{"compound": "an interstitial O2 molecule in amorphous In-Ga-Zn oxide (In:Ga:Zn = 4:1:1)", "method": "HSE06", "remark": "a learned potential made the glass; not checked against measurements, and a related check on crystals missed", "SD of ε(0/-2) over sites next to voids [eV]": 0.19, "SD of ε(0/-1) over sites next to voids [eV]": 0.19, "SD of ε(-1/-2) over sites next to voids [eV]": 0.36}
{"compound": "interstitial molecular O2 in amorphous indium zinc oxide (In:Zn = 1:3)", "method": "HSE06", "remark": "a learned potential made the glass; not checked against measurements, and a related check on crystals missed", "SD of ε(0/-2) over sites next to voids [eV]": 0.18, "SD of ε(0/-1) over sites next to voids [eV]": 0.35, "SD of ε(-1/-2) over sites next to voids [eV]": 0.14}